DFT results

When MoPt2-type VNi₂ (-1.6% (010) biaxial strain) is calculated with r²SCAN (remark: without LO-TO splitting), the top optical phonon is 285 cm⁻¹.

We ran r2SCAN+rVV10 on MgHgBeS₃ (space group #44) (-4.5% (001) biaxial strain) and found that its volume is 20 Å³ per atom.

We ran r²SCAN on La2BiSb2 (space group Immm) (remark: without LO-TO splitting) and found that its top optical phonon is 141 cm⁻¹.

When rock-salt magnesium selenide (-3% (001) biaxial strain) is calculated with HSE, the calculated smallest direct gap is 3.720 eV. In experiments on unstrained MgSe (zinc blende, F-43m), the band gap is 4.05 eV (300 K).